{"compound": "low-density amorphous InGaZnO4 (mass density 4.75 g/cm³) containing an H_i defect", "system": "168-atom model no. 8, E_F = E_CBM, chemical potential from ½H2", "method": "DD-PBE0", "remark": "a learned potential made the glass; not checked against measurements; includes a lasting rearrangement of the glass", "formation energy of a hydroxyl with two nearby trapped electrons at the most stable site in charge state -1 [eV]": -1.11}
{"compound": "oxygen vacancy in amorphous In–Ga–Zn–O (In:Ga:Zn = 2:1:2)", "system": "161-atom model no. 3, E_F = E_CBM, chemical potential from ½O2", "method": "r²SCAN", "remark": "a learned potential made the glass; not checked against measurements", "formation energy at the most stable site in charge state +2 [eV]": 1.81, "formation energy at the most stable site in charge state 0 [eV]": 2.57}
{"compound": "an O vacancy in amorphous In-Zn oxide (In:Zn = 1:1)", "system": "162-atom sample no. 6, Fermi level at the conduction band minimum, against ½O2", "method": "DD-PBE0", "remark": "a learned potential made the glass; not checked against measurements", "formation energy at the most stable site in charge state +2 [eV]": 2.51, "formation energy at the most stable site in charge state 0 [eV]": 2.34}
{"compound": "interstitial H in amorphous In-Ga-Zn-O with an In:Ga:Zn atomic ratio of 2:1:3", "system": "162-atom model no. 7, E_F = E_CBM, chemical potential from ½H2", "method": "HISS", "remark": "a learned potential made the glass; not checked against measurements; includes a lasting rearrangement of the glass", "formation energy of a hydroxyl with two nearby trapped electrons at the most stable site in charge state -1 [eV]": -0.89}